Simulation summary

| Formula | Symmetry | System | Theory | Remark | Result | experiment |
|---|---|---|---|---|---|---|
| hcp iron | P6<sub>3</sub>/mmc, No. 194 | (10-11)-oriented surface, slab thickness = 11.2 Å | PBE | doubtful | work function 5.04 eV | Fe (Im-3m): work function = 4.31 eV (average of many determinations) |
| Ga<sub>3</sub>Sc<sub>2</sub>Y<sub>2</sub>N<sub>7</sub> | Imm2, No. 44 | - | r²SCAN | - | volume 11.6 Å³/atom | - |
| CdSeO<sub>3</sub> (cadmium selenite) | Pnma, No. 62 | - | LDA | - | energy of formation -1.21 eV/atom | CdSeO3 (phase not stated): formation enthalpy = -576.6 kJ/mol (298 K) |
| MoTiS<sub>4</sub> | R3m, No. 160 | point defect P<sub>S</sub> (site 2 of 4), 1 out of 16 | r2SCAN+D3(BJ) | - | density of states within about 0.4 eV of the Fermi level 0.176 states/eV per atom | - |
| Mo<sub>4</sub>SSe<sub>7</sub> | P3m1, No. 156 | point defect Se<sub>Mo</sub><sup>0</sup> (site 1 of 4), periodic cell with 36 atoms | LDA | - | net spin moment of the cell 0.000 μB; largest spin moment on one atom 0.001 μB | - |
| alpha-ZrSi | Pnma | (010) surface, 3.8 Å film | PBE | - | density of states within about 0.2 eV of the Fermi level 0.593 states/eV per atom | - |
| Fe<sub>2</sub>ThCSi | Cmcm, No. 63 | (1 0 0)-oriented surface, slab thickness = 7.7 Å | MACE-MPA-0 (machine-learned potential) | - | surface energy 1.81 J/m2 | - |
| GeBi<sub>2</sub>Te<sub>4</sub> | R-3m, No. 166 | two-dimensional structure, 2 monolayers | LDA | - | electron affinity 4.50 eV | - |